First-principles data

[DFT-r2SCAN] 4H-SiC [P63mc, no. 186], substitutional Mn impurity at the Si site (Mn_Si), most favourable atomic arrangement for each defect charge (remark: not checked against measurements): V_rel (q = 0) = 2.7 Å3, slope of the defect formation energy versus biaxial strain in the (001) plane (tensile positive) for charge state 0 = -9 meV/%, formation energy change per unit tensile strain under [100] uniaxial stress, defect charge 0 = -4 meV/%